Simulation summary

| compound | space group | case | theory | result |
|---|---|---|---|---|
| SrP$_2$PtO$_6$ | R$\bar{3}$ | keeping the SrB$_2$PtO$_6$ lattice | r2SCAN | median optical transition energy 6.779 eV |
| Cs$_4$BiAsO$_5$ | Cm | keeping the Cs$_4$BiSbO$_5$ lattice | r2SCAN | median optical transition energy 8.153 eV |
| Na$_2$RbAsF$_6$ | Fm$\bar{3}$m | - | r2SCAN | median optical transition energy 9.523 eV |
| SrZrTeO$_6$ | P312 | P = 6 GPa | r2SCAN | median optical transition energy 9.981 eV |
| In3AsS3 | Cm | - | PBEsol | median optical transition energy 4.192 eV |
| magnesium telluride | P6$_3$/mmc | P = 4 GPa | vdW-DF2 | median optical transition energy 4.745 eV |
| AgAlS2O8 | C2/m | - | PBEsol | median optical transition energy 11.29 eV |
| SeO2 | P42/mbc | -3.6% uniaxial strain along [100], other dimensions held | r2SCAN+D3(BJ) | median optical transition energy 7.227 eV; strain energy 3.260 meV per atom; σ (uniaxial, tension positive) -1.557 GPa |
| LaYTa$_2$O$_8$ | P2 | - | PBEsol | median optical transition energy 8.347 eV |
| Ca$_2$CdPBi | Cmc2$_1$ | - | r2SCAN | median optical transition energy 3.401 eV |
| Fr$_2$PtF$_6$ | Fm$\bar{3}$m | keeping the Fr$_2$NiF$_6$ lattice | r2SCAN | median optical transition energy 12.37 eV |
| C$_2$H$_3$CuClN | P2$_1$/m | keeping the C$_2$H$_3$AuClN lattice | r2SCAN+D3(BJ) | median optical transition energy 8.442 eV |
| As$_4$GeS$_8$ | F$\bar{4}$3m | P = 4.5 GPa | HSE06+BSE | median optical transition energy 4.064 eV |
| Al3B3N3SbP2 | P31m | -0.75% biaxial strain in the (0001) plane | r2SCAN | median optical transition energy 5.857 eV; strain energy 1.893 meV per atom; mean in-plane normal stress in the tension-positive convention -3.204 GPa |
| Ra2SH2 | I4/mmm | - | LAK | median optical transition energy 6.723 eV |
| SiGe | P$\bar{4}$m2 | biaxially strained by +1% in the (100) plane | r2SCAN | median optical transition energy 3.914 eV; strain energy 2.411 meV per atom; mean in-plane normal stress in the tension-positive convention 1.921 GPa |